Compound  System  Functional  Remark  Result
Si(110), with one F on each top Si atom  etch step (*Si)(*SiF)2SiF + H2O(g) + H2O(g) → (*Si)(*SiF)2Si(OH) + HF(g) + H2O(g) (H2O replacing F, with a second H2O as the proton's relay), 1.25 nm² cell  r2SCAN+rVV10  -  Si-O distance at the transition state (a bond that the reaction forms) 1.70 Å; O-H distance at the transition state (a bond that the reaction forms) 1.00 Å; F-H distance at the transition state (a bond that the reaction forms) 1.22 Å; O-H distance at the transition state (a bond that the reaction breaks, shorter of two) 1.14 Å; O-H distance at the transition state (a bond that the reaction breaks, longer of two) 1.68 Å; scissile Si–F bond length in the transition structure 2.10 angstrom
hydroxylated (101) face of α-cristobalite (SiO2) bearing 4.9 Q³ silanols per nm²  etch step (*O)3SiCl + H2O(g) → (*O)3Si(OH) + HCl(g) (H2O replacing Cl), 1.63 nm² cell  r2SCAN+rVV10  -  Si-O distance at the transition state (a bond that the reaction forms) 1.77 Å; Cl-H distance at the transition state (a bond that the reaction forms) 2.05 Å; scissile O–H bond length in the transition structure 0.99 angstrom; scissile Si–Cl bond length in the transition structure 2.52 angstrom
bare rutile SnO2(110)  reaction SiMe3(NMe2) → SiMe3* + NMe2* (dissociative adsorption), 1.29 nm² cell  r2SCAN+rVV10  sensitive to the slab's thickness  R(Si-O) in the transition-state geometry, new bond 2.09 angstrom; R(N-Sn) in the transition-state geometry, new bond 2.27 angstrom; d(Si–N) at the TS (bond cleaved) 2.09 angstrom; lower limit of the transition-state imaginary frequency 83 cm⁻¹
Ge(111):H (1 H per top Ge)  etch step (*Ge)SiHF2 + H2O(g) → *GeH + SiHF2(OH)(g) (H2O breaking the last Si-Ge back bond), 1.25 nm² cell  r2SCAN+rVV10  -  Si-O distance at the transition state (a bond that the reaction forms) 1.78 Å; Ge-H distance at the transition state (a bond that the reaction forms) 2.20 Å; scissile O–H bond length in the transition structure 1.02 angstrom; scissile Si–Ge bond length in the transition structure 3.03 angstrom
β-Si3N4(0001) with 6.0 NH2 and 6.0 NH per nm²  etch step (*N)2(*NH)SiF + H2O(g) → (*N)(*NH)SiF(OH) + *NH (H2O breaking the Si-N back bond (to *N)), 1.50 nm² cell  r2SCAN+rVV10  -  interatomic Si-O distance in the activated complex (bond made by the reaction) 1.87 angstrom; interatomic N-H distance in the activated complex (bond made by the reaction) 1.26 angstrom; r(O-H) at the TS, bond broken 1.33 angstrom; r(Si-N) at the TS, bond broken 1.89 angstrom; lower limit of the imaginary vibrational frequency at the transition state 1247 cm⁻¹